| compound | theory | remark | E_m of the W–vacancy complex on Rh sites, ∥ [1-10] [eV] | E_m of the W–vacancy complex on Rh sites, ∥ [11-1] [eV] | barrier to tungsten migration by an interstitial or interstitialcy mechanism along [1-10] [eV] | barrier to tungsten migration by an interstitial or interstitialcy mechanism along [11-1] [eV] |
|---|---|---|---|---|---|---|
| W diffusion along the fcc Rh Σ3[1-10](112) STGB | r²SCAN | this method missed its lab check | 1.41 | 1.46 | 0.82 | 0.82 |